4H-SiC (space group P63mc), Y on Si's site, 4H polytype, quasi-cubic (k) Si site, neutral, 1 unpaired electron
functional: HSE06 (partly with r²SCAN force constants) + T-matrix
remark: not checked against measurements; leaves out scattering by the defect's spin or reorientation; rough, as its electronic state depends on the k-points
minimum resonant phonon-scattering frequency, sharp or broad, from the phase shifts δ(ω): 3.1 THz

indium gallium zinc oxide (space group R3m, rhombohedral), Ga-site Al, ordered approximant, zero net defect charge
functional: PBEsol (partly with r²SCAN force constants) + T-matrix
remark: not checked against measurements; the real, disordered material conducts heat much less well
minimum resonant phonon-scattering frequency, sharp or broad, from the phase shifts δ(ω): 4.7 THz

indium arsenide, In-site Sc, charge-neutral
functional: PBEsol (partly with r²SCAN force constants) + T-matrix
remark: not checked against measurements; the host's gap nearly or wholly closes in this functional
minimum resonant phonon-scattering frequency, sharp or broad, from the phase shifts δ(ω): 2.2 THz

aluminum antimonide, Al-site Si, relaxed off-site Si, interstitial–vacancy-like configuration, defect charge -1
functional: r²SCAN + T-matrix
remark: not checked against measurements; the defect's scattering is probably a little low; a charged defect's resonance can depend on the cell's size
minimum resonant phonon-scattering frequency, sharp or broad, from the phase shifts δ(ω): 1.2 THz